Calculated properties

formula & space group & theory & result \\
\hline
Rb$_2$Gd$_4$Cu$_4$S$_9$ (rubidium gadolinium copper sulfide) & C2/m & r2SCAN shifted to the HSE06 gap & refractive index n at 13° from [100] (λ = 589 nm) 2.64; refractive index for 589 nm light polarised parallel to the b-axis 2.70; n at 589 nm along the indicatrix axis 32° from the crystallographic c axis 2.81 \\
C$_{11}$H$_{10}$N$_2$ & P$\bar{1}$ & r2SCAN+rVV10 & elastic constant C$_{44}$ 5.8 GPa; elastic constant C$_{55}$ 3.3 GPa; elastic constant C$_{66}$ 7.3 GPa; elastic constant C$_{14}$ -1.0 GPa; elastic constant C$_{15}$ -0.7 GPa; elastic constant C$_{16}$ 0.6 GPa \\
Sc$_6$Pd$_5$Ge (scandium palladium germanide) & P2/m & r2SCAN & absorptive part of the interband relative permittivity at 3 eV 5.9; absorptive part of the interband relative permittivity at 5 eV 15 \\
CuSbBO$_5$ & C2/c & r2SCAN+U & principal EFG component V$_{zz}$ at the Cu site -15.5 ×10²¹ V/m²; asymmetry parameter of the electric field gradient at Cu 0.87; Cu quadrupolar coupling constant C$_Q$ (absolute value) 82.6 MHz; max. NQR freq. (Cu) 46.2 MHz; principal EFG component V$_{zz}$ at the Sb site -8.12 ×10²¹ V/m²; asymmetry parameter of the electric field gradient at Sb 0.74 \\
Pd7Ge & Fm-3m & r2SCAN & mean Bader basin volume V$_{Bader}$ of Pd 15.0 Å^3; mean Bader basin volume V$_{Bader}$ of Ge 13.7 Å^3 \\
SrCdTc₂O₈ & I4̄, tetragonal & r2SCAN & mean Bader effective charge Q$_B$ of Sr 1.68 e; mean Bader effective charge Q$_B$ of Cd 1.43 e; mean Bader effective charge Q$_B$ of Tc 2.43 e; mean Bader effective charge Q$_B$ of O -1.00 e \\
Na$_2$TlAg$_3$Cl$_6$ (sodium thallium silver chloride) & C2/m & r2SCAN+rVV10 & DOS effective mass m$_d$* of the conduction band 2.0 m_0; N$_c$ at 300 K 7e+19 cm⁻³; CB1–CB2 separation 0.49 eV; m$_h$ 0.67 m_0; hole DOS effective mass 1.6 m_0; effective density of states in the valence band at 300 K 5.3e+19 cm⁻³ \\
LaRhP (lanthanum rhodium phosphide) & P6$_3$/mmc & r2SCAN & elastic constant C$_{11}$ 194 GPa; elastic constant C$_{12}$ 131 GPa; elastic constant C$_{13}$ 74.4 GPa; elastic constant C$_{33}$ 159 GPa; elastic constant C$_{44}$ 33.4 GPa \\
V$_3$Si (trivanadium silicide) & I$\bar{4}$2m & r2SCAN & mean Bader basin volume V$_{Bader}$ of V 11.7 Å^3; mean Bader basin volume V$_{Bader}$ of Si 17.7 Å^3 \\
Zr$_2$Pt$_4$Al$_3$ intermetallic & Cmce & r2SCAN & mean Bader effective charge Q$_B$ of Zr 1.80 e; mean Bader effective charge Q$_B$ of Pt -2.40 e; mean Bader effective charge Q$_B$ of Al 2.01 e \\
MgZr$_2$Ir$_2$ intermetallic & Immm & r2SCAN & real part ε$_1$ of the complex permittivity for 633 nm light 2.8; dielectric loss factor ε″ at 633 nm wavelength 15 \\
KLiWO4·H2O & Pbca & r2SCAN & cohesive energy including spin-orbit coupling 4.89 eV per atom \\